HfZrO₄ in P4̄m2, No. 115 was studied in PET-OMAD-S (machine-learned potential), where its lowest optical phonon frequency at Γ (imaginary shown as negative) equals 99.45 cm-1.